Simulation summary

CuBS2 (I-42d), Ge substituting for B, 1 in 8
functional: DFT-PBEsol
ΔE_sub: 1.83 eV

Ag5In3 (P-3m1), platinum substituting for silver (site 2 of 3), site fraction 1/20
functional: PET-OMat-S (machine-learned potential)
ΔE_sub: 0.06 eV

Sc3AlN4 (I4/mmm), indium substituting for aluminum, site fraction 1/4
functional: DFT-PBEsol
ΔE_sub: 2.59 eV

3C-SiC (F-43m), N substituting for C, 1 in 16
functional: DFT-PBE
ΔE_sub: -0.34 eV